{"compound": "amorphous SiCN:H with a hydrogen content of 21 at.% (simulation cell Si46N32C26H28)", "system": "reaction Si-C + NH3 → Si-NH2 + H-C of one molecule with one Si-C bond, attack at the Si of one SiN2C2 unit, 1.9 Å bond taken as typical, leaving C attached to 2 H and 2 Si at 107°, 110° and 112° to this bond", "method": "transition-state theory on r²SCAN+rVV10", "remark": "not checked against measurements; the glass is a bond-switching model; other bonds change too; this glass's gap and easiest reactions may be those of defects; may be several orders of magnitude too high; the highest of 2 saddles; a higher saddle may lie on the way; no tunnelling or back reaction", "log10 of the rate per bond in s⁻¹ (in equilibrium with the gas at 1 bar, 25 °C)": -39.6}
{"compound": "amorphous Zr2Al2O7", "system": "reaction Al-O + H2O → Al-OH + H-O of one molecule with one Al-O bond, at one 1.81 Å bond picked as typical, with the attacked Al bonded to 5 O, and the leaving O to 1 Al and 2 Zr at angles of 112° and 133° to the bond", "method": "transition-state theory on r²SCAN+rVV10", "remark": "not checked against measurements; a learned potential made the glass; other bonds change too; may be several orders of magnitude too high; the search is unsure in glasses with a metal; rough, as the saddle's unstable mode wasn't resolved; the attacked bond doesn't fully break; a higher saddle may lie on the way; no tunnelling or back reaction", "log10 of the rate per bond in s⁻¹ (in equilibrium with the gas at 1 bar, 25 °C)": -14.6}
{"compound": "amorphous-phase Si4O5N2", "system": "reaction Si-N + NH3 → Si-NH2 + H-N of one molecule with one Si-N bond, bond selected as typical, Si–N distance 1.71 Å, first shell of 4 N for the attacked Si and 3 Si for the leaving N, Si–N–Si angles involving the bond 113°, 129°", "method": "transition-state theory on r²SCAN+rVV10", "remark": "not checked against measurements; a learned potential made the glass; other bonds change too; rough, as the saddle's unstable mode wasn't resolved; the attacked bond doesn't fully break; no tunnelling or back reaction", "log10 of the rate per bond in s⁻¹ (in equilibrium with the gas at 1 bar, 400 °C)": -12.7, "log10 of the rate per bond in s⁻¹ (in equilibrium with the gas at 1 bar, 900 °C)": -5.5}
{"compound": "amorphous-phase MgSiO3", "system": "reaction Si-O + HF → Si-F + H-O of one molecule with one Si-O bond, one typical bond, r(Si–O) = 1.62 Å, CN(attacked Si) = 4 O, CN(leaving O) = 1 Si + 2 Mg, θ at O = 98°, 130° relative to the bond", "method": "transition-state theory on r²SCAN+rVV10", "remark": "not checked against measurements; a learned potential made the glass; other bonds change too; may be several orders of magnitude too high; the search is unsure in glasses with a metal; the highest of 2 saddles; rough, as the saddle's unstable mode wasn't resolved; no tunnelling or back reaction", "log10 of the rate per bond in s⁻¹ (in equilibrium with the gas at 1 bar, 25 °C)": -31.6}
{"compound": "amorphous-phase Hf2Si2O5N2", "system": "reaction Si-O + H2O → Si-OH + H-O of one molecule with one Si-O bond, one typical site, d(Si–O) = 1.59 Å, ∠Si–O–Hf = 129°, attacked Si coordination 4 O, leaving O coordination 1 Si + 1 Hf", "method": "transition-state theory on r²SCAN+rVV10", "remark": "not checked against measurements; a learned potential made the glass; other bonds change too; may be several orders of magnitude too high; the search is unsure in glasses with a metal; the attacked bond doesn't fully break; no tunnelling or back reaction", "log10 of the rate per bond in s⁻¹ (in equilibrium with the gas at 1 bar, 25 °C)": -28.8}
{"compound": "a-SiN:H with 20 at.% H (Si44N62H26 model)", "system": "reaction Si-N + H2 → Si-H + H-N of one molecule with one Si-N bond, breaking one 1.88 Å bond, chosen for its low saddle-point energy, between an attacked Si with 4 N ligands and a leaving N linking 3 Si at 119° and 129° to the bond", "method": "transition-state theory on r²SCAN+rVV10", "remark": "not checked against measurements; the glass is a bond-switching model; counted from a lower form of the glass; no tunnelling or back reaction", "log10 of the rate per bond in s⁻¹ (in equilibrium with the gas at 1 bar, 400 °C)": -3.9, "log10 of the rate per bond in s⁻¹ (in equilibrium with the gas at 1 bar, 900 °C)": 0.6}
{"compound": "amorphous-phase Na2Si2O5", "system": "reaction Si-O + H2O → Si-OH + H-O of one molecule with one Si-O bond, one typical bond, r(Si–O) = 1.63 Å, CN(attacked Si) = 4 O, CN(leaving O) = 2 Si + 1 Na, θ at O = 117°, 122° relative to the bond", "method": "transition-state theory on r²SCAN+rVV10", "remark": "not checked against measurements; a learned potential made the glass; other bonds change too; the search is unsure in glasses with a metal; the highest of 2 saddles; rough, as the saddle's unstable mode wasn't resolved; a higher saddle may lie on the way; no tunnelling or back reaction", "log10 of the rate per bond in s⁻¹ (in equilibrium with the gas at 1 bar, 400 °C)": -5.0, "log10 of the rate per bond in s⁻¹ (in equilibrium with the gas at 1 bar, 900 °C)": -0.8}
{"compound": "amorphous-phase HfAl2O5", "system": "reaction Al-O + NH3 → Al-NH2 + H-O of one molecule with one Al-O bond, at one 1.83 Å bond picked for a low transition state and for a low product, with the attacked Al bonded to 4 O, and the leaving O to 2 Al and 1 Hf at angles of 109° and 132° to the bond", "method": "transition-state theory on r²SCAN+rVV10", "remark": "not checked against measurements; a learned potential made the glass; other bonds change too; the search is unsure in glasses with a metal; no tunnelling or back reaction", "log10 of the rate per bond in s⁻¹ (in equilibrium with the gas at 1 bar, 400 °C)": -5.4, "log10 of the rate per bond in s⁻¹ (in equilibrium with the gas at 1 bar, 900 °C)": -1.2}
{"compound": "a-Si:H with 10 at.% H (H12Si108 model)", "system": "reaction Si-Si + NH3 → Si-NH2 + H-Si of one molecule with one Si-Si bond, at a 2.37 Å bond chosen as representative, where the Si under attack is bound to 4 Si and the departing Si to 4 Si, the latter's back bonds at 90°, 96° and 116° to the bond", "method": "transition-state theory on r²SCAN+rVV10", "remark": "not checked against measurements; a learned potential made the glass; other bonds change too; some cells of the glass have a lower form; the highest of 2 saddles; no tunnelling or back reaction", "log10 of the rate per bond in s⁻¹ (in equilibrium with the gas at 1 bar, 400 °C)": -17.2, "log10 of the rate per bond in s⁻¹ (in equilibrium with the gas at 1 bar, 900 °C)": -8.0}
{"compound": "phosphosilicate glass (PSG) with P:Si = 1:8 (Si32P4O74 model)", "system": "reaction P=O + NH3 → P(NH2)-OH of one molecule with one P=O bond, at one 1.45 Å bond picked for a low transition state and for a low product, with the attacked P bonded to 4 O, and the double bond's O to 1 P", "method": "transition-state theory on r²SCAN+rVV10", "remark": "not checked against measurements; the glass is a bond-switching model; other bonds change too; may be several orders of magnitude too high; no tunnelling or back reaction", "log10 of the rate per bond in s⁻¹ (in equilibrium with the gas at 1 bar, 25 °C)": -18.0}
{"compound": "amorphous SrTiO3", "system": "reaction Ti-O + H2O → Ti-OH + H-O of one molecule with one Ti-O bond, at one 1.83 Å bond picked as typical, with the attacked Ti bonded to 5 O, and the leaving O to 2 Ti and 2 Sr at angles of 90°, 94° and 129° to the bond", "method": "transition-state theory on r²SCAN+rVV10", "remark": "not checked against measurements; a learned potential made the glass; other bonds change too; may be several orders of magnitude too high; the search is unsure in glasses with a metal; the attacked bond doesn't fully break; no tunnelling or back reaction", "log10 of the rate per bond in s⁻¹ (in equilibrium with the gas at 1 bar, 25 °C)": -7.9}
{"compound": "threefold-coordinated (sp²) amorphous BN", "system": "reaction B-N + NH3 → B-NH2 + H-N of one molecule with one B-N bond, bond selected as typical, B–N distance 1.46 Å, first shell of 3 N for the attacked B and 3 B for the leaving N, B–N–B angles involving the bond 106°, 128°", "method": "transition-state theory on r²SCAN+rVV10", "remark": "not checked against measurements; the glass is a bond-switching model; other bonds change too; may be several orders of magnitude too high; the highest of 2 saddles; no tunnelling or back reaction", "log10 of the rate per bond in s⁻¹ (in equilibrium with the gas at 1 bar, 25 °C)": -30.1}
{"compound": "amorphous silicon oxycarbide with 9% C and no H (modelled as Si42C10O64)", "system": "reaction Si-O + NH3 → Si-NH2 + H-O of one molecule with one Si-O bond, at one 1.66 Å bond picked as typical, with the attacked Si bonded to 3 O and 1 C, and the leaving O to 2 Si at an angle of 129° to the bond", "method": "transition-state theory on r²SCAN+rVV10", "remark": "not checked against measurements; the glass is a bond-switching model; other bonds change too; may be several orders of magnitude too high; no tunnelling or back reaction", "log10 of the rate per bond in s⁻¹ (in equilibrium with the gas at 1 bar, 25 °C)": -21.5}
{"compound": "amorphous-phase Al2O3", "system": "reaction Al-O + H2O → Al-OH + H-O of one molecule with one Al-O bond, bond selected as typical, Al–O distance 1.78 Å, first shell of 5 O for the attacked Al and 3 Al for the leaving O, Al–O–Al angles involving the bond 129°, 136°", "method": "transition-state theory on r²SCAN+rVV10", "remark": "not checked against measurements; a learned potential made the glass; other bonds change too; may be several orders of magnitude too high; the search is unsure in glasses with a metal; rough, as the saddle's unstable mode wasn't resolved; the attacked bond doesn't fully break; a higher saddle may lie on the way; no tunnelling or back reaction", "log10 of the rate per bond in s⁻¹ (in equilibrium with the gas at 1 bar, 25 °C)": -23.0}
{"compound": "a-SiBCN containing 8 at.% H (Si28B24N54C8H10 cell)", "system": "reaction Si-C + H2 → Si-H + H-C of one molecule with one Si-C bond, single bond of length 1.82 Å chosen for a low saddle-point energy, nearest neighbours 3 N and 1 C for the attacked Si, 1 B and 2 Si for the leaving C, angles to the bond at the latter 106° and 133°", "method": "transition-state theory on r²SCAN+rVV10", "remark": "not checked against measurements; the glass is a bond-switching model; other bonds change too; this glass's gap and easiest reactions may be those of defects; may be several orders of magnitude too high; the attacked bond doesn't fully break; counted from a lower form of the glass; no tunnelling or back reaction", "log10 of the rate per bond in s⁻¹ (in equilibrium with the gas at 1 bar, 25 °C)": -16.2}
{"compound": "Si28B6P4O75 glass (a borophosphosilicate with Si, B and P in the atomic proportions 14:3:2)", "system": "reaction P-O + NH3 → P-NH2 + H-O of one molecule with one P-O bond, at one 1.56 Å bond selected for a low transition-state energy, attacked P coordinated by 4 O, leaving O by 1 B and 1 P, P–O–B angle 110°", "method": "transition-state theory on r²SCAN+rVV10", "remark": "not checked against measurements; the glass is a bond-switching model; other bonds change too; may be several orders of magnitude too high; the highest of 2 saddles; includes a lasting rearrangement of the glass; no tunnelling or back reaction", "log10 of the rate per bond in s⁻¹ (in equilibrium with the gas at 1 bar, 25 °C)": -10.8}